Computed values

paraelectric hexagonal YGaO3; HSE06; optical permittivity ε_opt: 3.70; index of refraction: 1.92; n_max − n_min: 0.015; reflectance R (hν < Eg): 0.100; optical polarizability: 6.99 Å³ per formula unit
monoclinic TcO2; r²SCAN and HSE06; optical permittivity ε_opt: 8.82; ionic dielectric constant ε_ion: 7.97; index of refraction: 2.97; n_max − n_min: 0.300; reflectance R (hν < Eg): 0.246; optical polarizability: 5.58 Å³ per formula unit
K2NiF4-type Cs2CdCl4 [I4/mmm]; HSE06; optical permittivity ε_opt: 2.73; index of refraction: 1.65; n_max − n_min: 0.015; reflectance R (hν < Eg): 0.060; optical polarizability: 20.1 Å³ per formula unit
BiInO3 [Pnma]; r2SCAN; optical permittivity ε_opt: 5.71; ionic dielectric constant ε_ion: 56.3; index of refraction: 2.39; n_max − n_min: 0.047; reflectance R (hν < Eg): 0.168; optical polarizability: 10.0 Å³ per formula unit
LiC5H3O4N2·H2O [P1]; r²SCAN and r²SCAN+rVV10; optical permittivity ε_opt: 2.69; ionic dielectric constant ε_ion: 1.35; index of refraction: 1.64; n_max − n_min: 0.339; reflectance R (hν < Eg): 0.059; optical polarizability: 14.1 Å³ per formula unit
Ba4Mn3O10 [Cmce]; r²SCAN+U and HSE06; optical permittivity ε_opt: 4.76; ionic dielectric constant ε_ion: 14.5; index of refraction: 2.18; n_max − n_min: 0.122; reflectance R (hν < Eg): 0.138; optical polarizability: 31.7 Å³ per formula unit
β-FeSO4; r²SCAN+U and HSE06; optical permittivity ε_opt: 2.80; ionic dielectric constant ε_ion: 4.88; index of refraction: 1.67; n_max − n_min: 0.011; reflectance R (hν < Eg): 0.064; optical polarizability: 6.41 Å³ per formula unit
Ba4InTaO8 [Cmmm]; HSE06; optical permittivity ε_opt: 3.90; index of refraction: 1.97; n_max − n_min: 0.023; reflectance R (hν < Eg): 0.107; optical polarizability: 27.2 Å³ per formula unit